When Ba2ZrTiO6 [Fm-3m] is calculated with r2SCAN, the computed lowest direct bandgap is 2.713 eV.